Simulation summary

Q: What does r2SCAN+rVV10//rev-vdW-DF2 give for the reaction SiH3CH3* → CH3* + SiH3* on Si-terminated TaSi2(10-12) precovered with 6.5 I per nm² (1.53 nm² cell) (remark: not checked against measurements; the surface itself rearranges; an adsorbed state may be short-lived; the layer rearranges into a higher form than its reference, and a lower one may exist; the search may have missed a lower arrangement of the layer)?
A: The reaction energy with each species adsorbed separately is 1.35 eV.